DFT results

formula	symmetry	case	theory	result
Cu3Eu3Sb4	I-43d	-	PBE+U	volume 24.8 Å³/atom
Al5Cu3Pt2	P4/mmm	-	HSE12s	calculated band gap 0.00 eV
ordered In0.5Al0.5Sb	P63mc	-	r²SCAN+D3(BJ)	density 5.420 g/cm³; mean distance to the nearest neighbour 2.705 Å; lattice constant a 4.344 Å; lattice constant c 14.45 Å; mean distance from the In site to its 3 nearest neighbours 2.806 Å
CdI2-type ZrTe2	-	under uniaxial strain of -1.6% in the [1-100] direction	rSCAN	density of states within about 0.2 eV of the Fermi level 0.249 states/eV per atom; mean Fermi velocity 4.304 10⁵ m/s